r2SCAN on HSE06 geometries predicts that a boron–carbon defect pair (B_C–Cᵢ) in 4H-SiC (4H polytype, charge 0, spin 1/2, on the quasi-cubic site of C, about Cs symmetry, nucleus: C with 4 Si at 1.85 to 1.89 Å, 2.8 Å from the atom with the most spin, mean of 2 alike) (remark: this charge is never the stable one) has a net spin on the atom (in its Voronoi cell) of 0.019 electrons. r2SCAN+rVV10//rev-vdW-DF2 gives the direct conversion of solid Ta₂I₁₀ into Ta₂I₁₀ vapor (molecular crystal, SG P1̄, 1 f.u./primitive cell, hypothetical structure modeled on the Nb analog) (remark: the same calculation in rev-vdW-DF2 missed its lab check on differences between like compounds) a static sublimation energy (no vibrations) of 189.2 kJ/mol and a sublimation enthalpy at 298 K of 184.2 kJ/mol. r2SCAN+rVV10 gives DMAC (AlMe2Cl) on bare Pd(111) (molecular adsorption, coverage 0.95 nm⁻²) (remark: partly dissociated, with a bond stretched by over 18%) a shortest bond from adsorbate Al to surface Pd of 2.42 Å, a shortest bond from adsorbate Cl to surface Pd of 2.49 Å, a shortest bond from adsorbate C to surface Pd of 2.12 Å, a largest change in Al-C bond length on adsorption of 0.379 Å, a largest change in Al-Cl bond length on adsorption of 0.129 Å and a largest change in C-H bond length on adsorption of 0.012 Å. r2SCAN+rVV10 predicts that RuO4 adsorbed on a full inhibitor layer of butanethiol (bound by BuSH → C4H9S* + ½ H2; 5.6 per nm²) on bare TiN(100) (1.78 nm² cell) (remark: not checked against measurements; the reference layer relaxed to a lower form) has a molecular adsorption energy (negative if bound) of -0.60 eV. LC-ωPBE-D3(BJ)/SMD//B3LYP-D4 predicts that H₃PO₄-mediated Si–N bond hydrolysis in Si(OH)₃–NHBH₂ (SiBN cluster model) in water (microsolvated by 3 additional H2O, c(etchant) = 1 mol/L, direct path without an adduct) (remark: this method missed its lab check; the change with temperature is unreliable; ωB97M-V's Si-N barriers are far below those from measured etch rates) has a log10 of the Eyring rate per bond in s⁻¹ (80 °C, 1 mol/L of etchant) of -2.8 and a log10 of the Eyring rate per bond in s⁻¹ (160 °C, 1 mol/L of etchant) of -1.7. r2SCAN+rVV10 predicts that the reaction Si-Si + NH3 → Si-NH2 + H-Si of one molecule with one Si-Si bond in hydrogenated amorphous silicon, with 10% H (modelled as H12Si108) (at one 2.36 Å bond picked as typical, with the attacked Si bonded to 4 Si, and the leaving Si to 4 Si at angles of 88°, 102° and 111° to the bond) (remark: a learned potential made the glass; other bonds change too; some cells of the glass have a lower form) has a zero-point correction to the energy of the molecule beside the bond before it reacts (relative to the free gas and the empty glass) of 0.13 eV. r2SCAN+rVV10 gives a 3-atom Au nanocluster on the hydroxylated α-Al₂O₃(0001) surface carrying 15.3 bridging OH per nm² (lowest-energy 3D or upright configuration) a shortest Au-Au distance within the cluster of 2.52 Å, a shortest distance to a surface O atom of 2.11 Å, a net Bader charge on the cluster of -0.14 e, a net Hirshfeld spin moment on the cluster of 0.9 μB and an adhesion energy against the free cluster frozen in this shape (positive if bound) of 2.03 eV. rev-vdW-DF2 gives the band of the antisymmetric C-H stretch of CH3 bonded to O (the lower in wavenumber of 2 such; 2 modes per cell) at the reacting site after the step Si-H* + Si(nPr)(OMe)3 → Si-Si(nPr)(OMe)2* + MeOH on Si(100)-(2×1) with the dangling bond of each dimer atom saturated by H (1.2 nm² supercell) (remark: the product may have lower forms) a harmonic wavenumber (intensity-weighted mean) of 2958 cm-1. RPBE//r2SCAN+rVV10 predicts that the reaction Al* + 3 F* + NH3(g) → Al vacancy + AlF3(NH3)(g) at a top Al atom (originally bonded to 4 F and 2 O) on amorphous AlOF (in a rebuilt form of the surface, 1.39 nm² cell) (remark: not checked against measurements; one site of one small amorphous model) has an overall reaction energy per atom removed of 1.55 eV. r2SCAN+rVV10 predicts that the reaction N-SiH(NMe2)2* + H → N-SiH(NMe2)* + HNMe2 (ligand's removal by a hydrogen atom; following N-H* + SiH(NMe2)3 → N-SiH(NMe2)2* + HNMe2; the grafted Si is bonded to one NH of the surface) on β-Si₃N₄(0001) terminated with 6.0 NH₂ and 6.0 NH groups per nm² (surface cell area 1.50 nm²) (remark: not checked against measurements) has an adsorption energy before reaction (negative if bound) of -0.24 eV and a reaction energy (from the separated reactants to the separated products) of 0.03 eV. r2SCAN+rVV10 predicts that individual Ag atom on free-standing graphene with a pore-6 defect (six atoms of one ring removed) and 6 N substitutionals on the rim sites (at its final position after adsorption) (remark: this method missed its lab check) has a distance from the sheet's mid-plane of 0.00 Å. RPBE on r2SCAN+rVV10 geometries predicts that one Ca atom on a free-standing graphene membrane with a H-terminated nanopore made by removing one six-membered ring, with 6 rim atoms bearing one H each (remark: the same calculation in r2SCAN+rVV10 missed its lab check) has a binding energy (at its deepest site, against the free atom, positive if bound) of 0.55 eV, an energy relative to the free atom (at the transition state for passing through) of 0.89 eV, an energy relative to an adatom on the pristine sheet (at its deepest site) of -0.19 eV and an energy relative to an adatom on the pristine sheet (at the transition state for passing through) of 1.24 eV. LAK on r2SCAN geometries predicts that an O atom (bonded to 2 In, 1 Ga and 1 Zn; 3.32 Å from the defect) at interstitial H (charge -1; as a hydroxyl; nearest metals Ga at 2.5 Å, In at 2.6 Å, In at 2.9 Å, Ga at 2.9 Å and In at 3.0 Å) in low-density a-InGaZnO₄ model with ρ = 5.24 g·cm⁻³ (remark: such values missed their lab check; a learned potential made the glass; metals trap two of the electrons, and in HSE06 such forms are almost never as stable as charge +1; includes a lasting rearrangement of the glass) has a quadrupole coupling C_Q of ¹⁷O of 2.13 MHz. r2SCAN+rVV10 gives the reaction Cl* + H* → HCl(g) (recombinative desorption) at neighbouring atoms of two dimers in one row (Si-Cl and Si-H) on H-covered silicon (001) surface with 2×1 periodicity, apart from the reaction site, containing one Ge atom in the nearest like top-layer site not bonded to the reaction site (surface cell area 2.36 nm²) a zero-point correction to the reaction energy (to the separated products) of -0.08 eV. CCSD(T)//ωB97X-D3(BJ) predicts that the gas-phase dissociative ionization e⁻ + nPrNH2 → C2H5 + CH2NH2⁺ + 2 e⁻ (parent molecule: propylamine) has a thermochemical threshold energy at 0 K of 9.67 eV. transition-state theory on rev-vdW-DF2//r2SCAN+rVV10 predicts that the reaction [C4H9O3P]H* + MoF6 → [C4H9O3P]MoF5* + HF at a full inhibitor layer of butylphosphonic acid (bound by BuPO3H2 + OH* → PC4H10O3* + H2O; 3.4 per nm²), less one molecule per cell, on amorphous SiO₂ film surface with an areal OH density of 4.1/nm² (1.45 nm² supercell, gas pressure 10 Pa) (remark: not checked against measurements; a higher saddle may lie on the way; from a constrained structure, not a true saddle; one patch of a glass that a learned potential made; the products lie above the transition state; the slab has a lower form; the top may be a constrained point on the way into the layer; with estimated vibrations) has a Arrhenius activation energy of the reaction from the adsorbed state (400 °C) of 0.83 eV, a log10 of the rate constant of the reaction from the adsorbed state in s⁻¹ (400 °C) of 7.0 and a log10 of the reaction probability per collision (400 °C) of -5.7. ωB97X-D3(BJ) predicts that gaseous Sn(NH2)4⁻ (doublet, anion of: tetraamidotin) has a shortest Sn-N distance (center to ligand) of 2.085 Å, a longest Sn-N distance (center to ligand) of 2.182 Å, a smallest N-Sn-N angle of 91 degrees and a largest N-Sn-N angle of 177 degrees. harmonic transition-state theory on rev-vdW-DF2 gives the reaction Ti(CH₃)F₃* + H* → TiF₃* + CH₄* on Al-terminated Al₃Ti(110) (remark: this method missed its lab check on barriers) a log10 of the forward rate constant in s⁻¹ (200 °C, per site at unit coverages) of 3.9, a log10 of the forward rate constant in s⁻¹ (300 °C, per site at unit coverages) of 5.6, a log10 of the forward rate constant in s⁻¹ (400 °C, per site at unit coverages) of 6.9 and a log10 of the backward rate constant in s⁻¹ (300 °C, per site at unit coverages) of 4.4. PBE0-D3(BJ) predicts that the gas-phase reaction SbCl2(OEt) → SbCl2 + OEt has a Sb-O distance to the leaving ligand in the reactant of 1.923 Å, a total Wiberg-Mayer bond order to the leaving ligand of 0.82, a relaxed force constant of the bond that breaks of 346 N/m, a Bader charge on the leaving ligand in the reactant of -0.59 e and an electronic dissociation energy to unrelaxed fragments of 314 kJ/mol. r²SCAN predicts that an O atom (bonded to 4 Ga; 2.86 Å from the defect) at interstitial H (charge -1; as a hydroxyl; nearest metals Ga at 2.3 Å, Zn at 2.8 Å, Ga at 3.0 Å, Ga at 3.1 Å and Ga at 3.1 Å) in amorphous GaZnO_x (Ga/Zn = 5/1) (remark: not checked against measurements; a learned potential made the glass; metals trap two of the electrons, and in HSE06 such forms are almost never as stable as charge +1; without the cell's charged background, about 0.2 eV higher per unit of positive charge; with the core hole its sign may differ) has an initial-state O 1s binding-energy shift (relative to its element's mean in the defect-free film) of -0.36 eV and an initial-state O 1s binding-energy shift (relative to the same atom without the defect) of -0.18 eV. ωB97X-D3(BJ) gives the encounter complex in the gas-phase addition reaction of VOCl₃ with N₂H₄ yielding V(NH₂NH)(OH)Cl₃ (singlet spin state) a H-N distance (bond that the reaction breaks) of 1.02 Å, a H-N Mayer bond order (bond that the reaction breaks) of 0.98, a V-N distance (bond that the reaction forms) of 2.18 Å, a V-N Mayer bond order (bond that the reaction forms) of 0.60, a H-O distance (bond that the reaction forms) of 2.67 Å and a H-O Mayer bond order (bond that the reaction forms) of 0.00. HSE predicts that the tungsten interstitial (Wᵢ) in baddeleyite-type HfO₂ (charge -3, spin 1/2, about C1 symmetry, nucleus: O with 3 Hf at 2.01 to 2.15 Å, 3.14 Å from the atom with the most spin) (remark: this charge is never the stable one) has a principal ¹⁷O hyperfine value (smallest in size) of -12.6 MHz, a principal ¹⁷O hyperfine value (middle in size) of -12.8 MHz, a principal ¹⁷O hyperfine value (largest in size) of -28.6 MHz and a core-polarization part of the isotropic ¹⁷O hyperfine coupling of 4.16 MHz. ωB97M-V without VV10//ωB97X-D3(BJ) predicts that gaseous GaMe2(GeH3) (name: (germyl)dimethylgallium) has a dipole moment of 1.38 D. r²SCAN predicts that O at the Rh(111)/TiN(111) coincidence interface with N-terminated TiN (solute coverage 1 atom per 1.00 nm², 16:13 coincidence cell, 13.9° rotation, TiN strained -0.4% and -0.4%) (remark: not checked against measurements; an idealized interface, with no sites tried inside the TiN; the host has moments that may be an artifact) has a free-surface segregation energy from an interstitial site in bulk Rh (negative if bound) (solute on the TiN fracture surface) of -1.85 eV. PBE0-D3(BJ)//ωB97X-D3(BJ) predicts that the gas-phase dissociation SiMe(NH2)3 → Si(NH2)3 + CH3 (remark: not checked against measurements) has a bond dissociation energy at 0 K of 3.85 eV. r2SCAN+rVV10 gives polar o-Hf₀.₅Zr₀.₅O₂ with 6.25% of the cations replaced by Al and 1.56% of the O sites left vacant as compensation ((111) film, in-plane biaxial strain -1%, a single quasi-random Hf₁₅Zr₁₅Al₂O₆₃ configuration) an effective coordination number of O of 3.3 and a mean bond length of O of 2.107 Å. r²SCAN predicts that an O atom (neighbours In at 2.09 Å (which has 6 O), In at 2.09 Å (5 O), In at 2.23 Å (5 O); 3.59 Å from the defect) at an O vacancy (charge +2; the missing O was bonded to 3 In; nearest metals In at 2.5 Å, In at 2.9 Å, In at 3.2 Å, In at 3.6 Å and In at 3.8 Å) in In₂O₃ in the amorphous phase (remark: such values missed their lab check; a learned potential made the glass; includes a lasting rearrangement of the glass) has a quadrupole coupling C_Q of ¹⁷O of 4.64 MHz and a field-gradient asymmetry η of 0.31. r2SCAN+rVV10 gives planar-constrained hexagonal h-AlN with 8.33% of the cations replaced by Sc (-2% biaxial strain relative to the wurtzite phase's (0001) plane, one Al₄₄Sc₄N₄₈ SQS cell) (remark: not checked against measurements) an energy relative to the wurtzite film of 548.7 meV per formula unit. r2SCAN-D4//PBE0-D3(BJ) predicts that the gas-phase reaction ZnMe(hmds) → ZnMe + hmds (hmds: bis(trimethylsilyl)amido) (remark: not checked against measurements) has a bond dissociation enthalpy at 298 K of 374.6 kJ/mol. B3LYP-D4/C-PCM predicts that the first intermediate in the aqueous cleavage of the Si-N bond of Si(NHSiH3)2(OH)-NHSiH3 (a cluster model of silicon nitride) by HF with H3O⁺ (3 further explicit waters, etchant at 1 mol/L, its parts already together, associative path; at this point: adduct) has a Si-N distance (bond to the leaving group) of 1.997 Å, a Si-F distance (new bond) of 1.747 Å and an angle between the new bond and the bond to the leaving group of 175 degrees. PBEsol ΔSCF on r2SCAN+rVV10 geometries predicts that a Ta atom (bonded to 5 Cl) of gaseous tantalum pentachloride (TaCl5) (isolated molecule) (remark: its lab check passed, but lacked some of these elements; its calibration, in a metal, may not carry over; less sure for a transition metal in a compound) has a core-level Ta 4f7/2 binding energy (from the vacuum level, calibrated to one measured line) of 33.25 eV. r2SCAN on r2SCAN+rVV10 geometries gives one CH4 molecule in organosilicate glass (SiCOH) with one methyl group to three Si (modelled as Si30C10O55H30) (at one cell's lowest site, centred 2.38 Å from the nearest atom of the undisturbed glass, closest contact H to H 2.27 Å) (remark: not checked against measurements; the glass is a bond-switching model) a solution energy (from the free gas, negative if bound) of -0.04 eV.